Within DFT (PBEsol), ScAl3As4S16 in I-4 is found to have a formation energy from the elements of -0.46 eV per atom.

Br<sub>4</sub>F<sub>2</sub>Rb<sub>2</sub>Ta in C2/m was studied in DFT (PBEsol), where its formation energy from the elements equals -1.98 eV per atom.

Within PET-OMat-S (machine-learned potential), Sr2BaCa3N2Sb2 in Fmmm is found to have a formation energy from the elements of -0.96 eV per atom.

Within DFT (r2SCAN), chalcopyrite-type BeP<sub>2</sub>Si is found to have a formation energy from the elements of -0.45 eV per atom.

Nb<sub>2</sub>Pt<sub>5</sub>Ta<sub>2</sub> in Immm was studied in rSCAN (remark: doubtful: it includes the strain energy of another functional's geometry), where its formation energy from the elements equals -0.54 eV per atom.

Within TM, MgZn5Se4Te2 in P31m (remark: doubtful: it includes the strain energy of another functional's geometry) is found to have a formation energy from the elements of -0.61 eV per atom.

Within DFT (r2SCAN), Ag<sub>3</sub>Cl<sub>6</sub>K in Cmmm is found to have a formation energy from the elements of -0.90 eV per atom.

ReWS₄ in P-1 was studied in rVV10, where its formation energy from the elements equals -0.68 eV per atom.